rVV10 gives Y2SSe2 (space group R-3m) a bulk modulus B of 35 GPa.
DFT (PBEsol) gives PdNi2ZnCd2 (space group I4mm) a bulk modulus B of 146 GPa.